First-principles data

ThPt in Cmcm by PBEsol => bulk modulus 136 GPa
HfTaGe2 in P4/mmm by rev-vdW-DF2 => bulk modulus 132 GPa
ZnHfO3 in R3c by PET-MAD-S 1.6 (machine-learned potential) => bulk modulus 179 GPa
NaCl-type LuS by PBEsol => bulk modulus 114 GPa